{"compound": "second transition state in the aqueous cleavage of the Si-O bond of Si(OSiH3)(OH)2-OSiH3 (a cluster model of SiO2) by F⁻ with NH4⁺", "system": "3 further explicit waters, etchant at 1 mol/L, its parts already together, associative path; at this point: Si-O breaks", "method": "B3LYP-D4/C-PCM", "silicon–oxygen separation along the bond to the leaving group [Å]": 2.330, "magnitude of the unstable-mode frequency [cm-1]": 200}
{"compound": "first transition state in the aqueous cleavage of the Si-O bond of Si(OSiH3)2(CH3)-OSiH3 (a cluster model of a low-k organosilicate) by H2PO4⁻", "system": "3 further explicit waters, etchant at 1 mol/L, associative path; at this point: Si-O forms", "method": "B3LYP-D4/C-PCM", "silicon–oxygen separation along the bond to the leaving group [Å]": 1.722, "magnitude of the unstable-mode frequency [cm-1]": 84, "Si···O distance for the bond being formed [Å]": 2.240, "bond angle between the attacking and departing groups [°]": 177}
{"compound": "first activated complex in the rupture of the Si-O bond of the SiO₂ model cluster SiF₃-OSiH₃ by the combined action of H₃PO₄ and H₃O⁺ in aqueous medium", "system": "3 further explicit waters, etchant at 1 mol/L, its parts already together, associative path; at this point: Si-O forms", "method": "B3LYP-D4/C-PCM", "silicon–oxygen separation along the bond to the leaving group [Å]": 1.603, "magnitude of the unstable-mode frequency [cm-1]": 157, "Si···O distance for the bond being formed [Å]": 2.257, "bond angle between the attacking and departing groups [°]": 84}
{"compound": "first intermediate in the aqueous cleavage of the Si-O bond of Si(OH)3-OZr(OH)3 (a cluster model of a silicate of Zr) by HF with H3O⁺", "system": "3 further explicit waters, etchant at 1 mol/L, its parts already together, associative path; at this point: adduct", "method": "B3LYP-D4/C-PCM", "silicon–oxygen separation along the bond to the leaving group [Å]": 1.736, "interatomic distance between Si and F in the new bond [Å]": 1.725, "bond angle between the newly attached and departing groups [°]": 178}
{"compound": "3rd TS for Si-O cleavage with HF₂⁻(aq) as the etching species and the Si(OSiH₃)₂F-OSiH₃ cluster standing in for SiO₂", "system": "3 further explicit waters, etchant at 1 mol/L, associative path; at this point: Si-O breaks", "method": "B3LYP-D4/C-PCM", "silicon–oxygen separation along the bond to the leaving group [Å]": 2.713, "magnitude of the unstable-mode frequency [cm-1]": 52}
{"compound": "second transition state in the aqueous cleavage of the Si-O bond of Si(OSiH3)2F-OSiH3 (a cluster model of SiO2) by HF2⁻ with NH4⁺", "system": "3 further explicit waters, etchant at 1 mol/L, its parts already together, associative path; at this point: Si-O breaks and H transfer", "method": "B3LYP-D4/C-PCM", "silicon–oxygen separation along the bond to the leaving group [Å]": 2.272, "magnitude of the unstable-mode frequency [cm-1]": 144}
{"compound": "first transition state in the aqueous cleavage of the Si-O bond of Si(CH=CH2)(OH)2-OSiH3 (a cluster model of a low-k film or a silane's monolayer) by OH⁻", "system": "3 further explicit waters, etchant at 1 mol/L, associative path; at this point: Si-O forms", "method": "B3LYP-D4/C-PCM", "silicon–oxygen separation along the bond to the leaving group [Å]": 1.687, "magnitude of the unstable-mode frequency [cm-1]": 177, "Si···O distance for the bond being formed [Å]": 2.352, "bond angle between the attacking and departing groups [°]": 173}
{"compound": "the first transition state in the aqueous cleavage of the Si-O bond of SiF3-OSi(OH)3 (a cluster model of SiO2) by NH2OH (by its O)", "system": "3 further explicit waters, etchant at 1 mol/L, associative path; at this point: Si-O forms and H transfer", "method": "B3LYP-D4/C-PCM", "silicon–oxygen separation along the bond to the leaving group [Å]": 1.595, "magnitude of the unstable-mode frequency [cm-1]": 156, "Si···O distance for the bond being formed [Å]": 2.211, "bond angle between the attacking and departing groups [°]": 88}
{"compound": "transition state in the aqueous cleavage of the Si-O bond of Si(CH3)3-OSiH3 (a cluster model of a low-k organosilicate) by water (helped by HF)", "system": "3 further explicit waters, etchant at 1 mol/L, direct path with no adduct; at this point: Si-O forms, Si-O breaks and 5 H transfers", "method": "B3LYP-D4/C-PCM", "silicon–oxygen separation along the bond to the leaving group [Å]": 2.462, "magnitude of the unstable-mode frequency [cm-1]": 80, "Si···O distance for the bond being formed [Å]": 1.861, "bond angle between the attacking and departing groups [°]": 176}
{"compound": "first transition state in the aqueous cleavage of the Si-O bond of SiF3-OSO2OH (a cluster model of SiO2 in sulfuric acid) by water", "system": "3 further explicit waters, in pure water, associative path; at this point: Si-O forms", "method": "B3LYP-D4/C-PCM", "silicon–oxygen separation along the bond to the leaving group [Å]": 1.612, "magnitude of the unstable-mode frequency [cm-1]": 39, "Si···O distance for the bond being formed [Å]": 3.370, "bond angle between the attacking and departing groups [°]": 83}
{"compound": "first intermediate in the aqueous cleavage of the Si-O bond of Si(OSiH3)3-OH (a cluster model of SiO2) by HF with HCl", "system": "3 further explicit waters, etchant at 1 mol/L, its parts already together, associative path; at this point: adduct", "method": "B3LYP-D4/C-PCM", "silicon–oxygen separation along the bond to the leaving group [Å]": 1.706, "interatomic distance between Si and F in the new bond [Å]": 1.737, "bond angle between the newly attached and departing groups [°]": 88}
{"compound": "third transition state in the aqueous cleavage of the Si-O bond of Si(OSiH3)(OH)2-OSiH3 (a cluster model of SiO2) by water (helped by HF)", "system": "3 further explicit waters, etchant at 1 mol/L, associative path; at this point: Si-O breaks", "method": "B3LYP-D4/C-PCM", "silicon–oxygen separation along the bond to the leaving group [Å]": 2.276, "magnitude of the unstable-mode frequency [cm-1]": 142}
{"compound": "the fourth transition state in the aqueous cleavage of the Si-O bond of Si(OH)F2-OSi(OH)3 (a cluster model of SiO2) by water", "system": "3 further explicit waters, in pure water, associative path; at this point: Si-O breaks", "method": "B3LYP-D4/C-PCM", "silicon–oxygen separation along the bond to the leaving group [Å]": 2.238, "magnitude of the unstable-mode frequency [cm-1]": 119}
{"compound": "first intermediate in the aqueous cleavage of the Si-O bond of Si(OH)3-OSi(OH)3 (a cluster model of SiO2) by HF2⁻ with NH4⁺", "system": "3 further explicit waters, etchant at 1 mol/L, its parts already together, associative path; at this point: adduct", "method": "B3LYP-D4/C-PCM", "silicon–oxygen separation along the bond to the leaving group [Å]": 1.707, "interatomic distance between Si and F in the new bond [Å]": 1.748, "bond angle between the newly attached and departing groups [°]": 178}
{"compound": "second intermediate in the aqueous cleavage of the Si-O bond of Si(OH)3-OGe(OH)3 (a cluster model of SiGe's oxide) by acid hydrolysis with H3O⁺", "system": "3 further explicit waters, etchant at 1 mol/L, associative path; at this point: adduct", "method": "B3LYP-D4/C-PCM", "silicon–oxygen separation along the bond to the leaving group [Å]": 1.954}
{"compound": "second transition state in the aqueous cleavage of the Si-O bond of Si(CH3)(OH)2-OSiH3 (a cluster model of a low-k organosilicate) by HCl", "system": "3 further explicit waters, etchant at 1 mol/L, its parts already together, associative path; at this point: Si-O breaks", "method": "B3LYP-D4/C-PCM", "silicon–oxygen separation along the bond to the leaving group [Å]": 2.247, "magnitude of the unstable-mode frequency [cm-1]": 131}
{"compound": "second intermediate in the aqueous cleavage of the Si-O bond of Si(OSiH3)F2-OSiH3 (a cluster model of SiO2) by HF with H3O⁺", "system": "3 further explicit waters, etchant at 1 mol/L, its parts already together, associative path; at this point: adduct", "method": "B3LYP-D4/C-PCM", "silicon–oxygen separation along the bond to the leaving group [Å]": 1.842}
{"compound": "third intermediate in the aqueous cleavage of the Si-O bond of Si(OH)3-OH by water", "system": "3 further explicit waters, in pure water, associative path; at this point: adduct", "method": "B3LYP-D4/C-PCM", "silicon–oxygen separation along the bond to the leaving group [Å]": 1.924}
{"compound": "the fourth transition state in the aqueous cleavage of the Si-O bond of SiF3-OB(OH)3⁻ (a cluster model of borosilicate glass) by OH⁻", "system": "3 further explicit waters, etchant at 1 mol/L, associative path; at this point: Si-O breaks", "method": "B3LYP-D4/C-PCM", "remark": "continuum solvation is poor at so high a charge", "silicon–oxygen separation along the bond to the leaving group [Å]": 2.532, "magnitude of the unstable-mode frequency [cm-1]": 92}
{"compound": "the second intermediate in the aqueous cleavage of the Si-O bond of SiF3-OSiF3 (a cluster model of SiO2) by HF with H3O⁺", "system": "3 further explicit waters, etchant at 1 mol/L, its parts already together, associative path; at this point: adduct", "method": "B3LYP-D4/C-PCM", "silicon–oxygen separation along the bond to the leaving group [Å]": 1.734}
{"compound": "first transition state in the aqueous cleavage of the Si-O bond of Si(CH2SiH3)(OH)2-OSiH3 (a cluster model of a low-k film or a silane's monolayer) by HF with H3O⁺", "system": "3 further explicit waters, etchant at 1 mol/L, its parts already together, associative path; at this point: Si-F forms and 3 H transfers", "method": "B3LYP-D4/C-PCM", "silicon–oxygen separation along the bond to the leaving group [Å]": 1.632, "magnitude of the unstable-mode frequency [cm-1]": 259, "Si···F distance for the bond being formed [Å]": 2.165, "bond angle between the attacking and departing groups [°]": 84}
{"compound": "intermediate in the aqueous cleavage of the Si-O bond of Si(OH)3-OSi(OH)3 (a cluster model of SiO2) by HO2⁻ (keeping its O-O bond)", "system": "3 further explicit waters, etchant at 1 mol/L, associative path; at this point: adduct", "method": "B3LYP-D4/C-PCM", "silicon–oxygen separation along the bond to the leaving group [Å]": 1.683}
{"compound": "TS2 for Si–O bond cleavage in Si(OSiH₃)₂(OH)-OH (SiO₂ cluster model) by aqueous HF₂⁻", "system": "3 further explicit waters, etchant at 1 mol/L, associative path; at this point: 2 H transfers", "method": "B3LYP-D4/C-PCM", "silicon–oxygen separation along the bond to the leaving group [Å]": 1.769, "magnitude of the unstable-mode frequency [cm-1]": 601}
{"compound": "second transition state in the aqueous cleavage of the Si-O bond of Si(CH3)2(OH)-OSiH3 (a cluster model of a low-k organosilicate) by F⁻", "system": "3 further explicit waters, etchant at 1 mol/L, associative path; at this point: Si-O breaks", "method": "B3LYP-D4/C-PCM", "silicon–oxygen separation along the bond to the leaving group [Å]": 2.291, "magnitude of the unstable-mode frequency [cm-1]": 129}
{"compound": "first transition state in the aqueous cleavage of the Si-O bond of Si(OH)3-OPO(OH)2 (a cluster model of phosphosilicate glass) by F⁻", "system": "3 further explicit waters, etchant at 1 mol/L, associative path; at this point: Si-F forms and H transfer", "method": "B3LYP-D4/C-PCM", "silicon–oxygen separation along the bond to the leaving group [Å]": 1.668, "magnitude of the unstable-mode frequency [cm-1]": 189, "Si···F distance for the bond being formed [Å]": 2.190, "bond angle between the attacking and departing groups [°]": 84}
{"compound": "gas-phase reaction Si(CH3)2(N(CH3)2)2 + SiF(OH)(OSiH3)2 → Si(CH3)2(N(CH3)2)(OSiF(OSiH3)2) + HN(CH3)2", "system": "second reactant: a molecular model of a silanol beside a fluoride; surface modeled: silica", "method": "ωB97X-D3(BJ)", "newly formed Si–O bond distance in product 1 [Å]": 1.66, "MBO of the newly formed Si–O bond in product 1": 1.05, "Hirshfeld partial charge on Si at the reaction center of the first product [e]": 0.47, "length of the newly formed H–N bond in the second product [Å]": 1.01, "Mayer bond order of the second product's new hydrogen–nitrogen bond": 0.98}
{"compound": "intermediate in the aqueous cleavage of the Si-O bond of SiH2(SiH3)-OH (a cluster model of silicon) by HF2⁻", "system": "3 further explicit waters, etchant at 1 mol/L, associative path; at this point: adduct", "method": "B3LYP-D4/C-PCM", "silicon–oxygen separation along the bond to the leaving group [Å]": 1.843, "interatomic distance between Si and F in the new bond [Å]": 1.847, "bond angle between the newly attached and departing groups [°]": 178}
{"compound": "third transition state in the aqueous cleavage of the Si-O bond of SiF3-OSiF3 (a cluster model of SiO2) by HF with H3O⁺", "system": "3 further explicit waters, etchant at 1 mol/L, its parts already together, associative path; at this point: H transfer", "method": "B3LYP-D4/C-PCM", "silicon–oxygen separation along the bond to the leaving group [Å]": 1.900, "magnitude of the unstable-mode frequency [cm-1]": 500}
{"compound": "the intermediate in the aqueous cleavage of the Si-O bond of Si(CH3)(OH)2-OSiH3 (a cluster model of a low-k organosilicate) by NH2O⁻", "system": "3 further explicit waters, etchant at 1 mol/L, associative path; at this point: adduct", "method": "B3LYP-D4/C-PCM", "silicon–oxygen separation along the bond to the leaving group [Å]": 1.772}
{"compound": "the first intermediate in the aqueous cleavage of the Si-O bond of SiF3-OSi(NH2)3 (a cluster model of silicon oxynitride) by acid hydrolysis with H3O⁺", "system": "3 further explicit waters, etchant at 1 mol/L, associative path; at this point: adduct", "method": "B3LYP-D4/C-PCM", "silicon–oxygen separation along the bond to the leaving group [Å]": 1.634}
{"compound": "second intermediate in the aqueous cleavage of the Si-O bond of SiF3-OSiH3 (a cluster model of SiO2) by HF2⁻ with NH4⁺", "system": "3 further explicit waters, etchant at 1 mol/L, its parts already together, associative path; at this point: adduct", "method": "B3LYP-D4/C-PCM", "silicon–oxygen separation along the bond to the leaving group [Å]": 1.886}
{"compound": "TS2 for Si–O bond cleavage in Si(OH)₃-OSiH₃ (SiO₂ cluster model) by aqueous OH⁻", "system": "4 further explicit waters, etchant at 1 mol/L, associative path; at this point: Si-O breaks", "method": "B3LYP-D4/C-PCM", "silicon–oxygen separation along the bond to the leaving group [Å]": 2.241, "magnitude of the unstable-mode frequency [cm-1]": 192}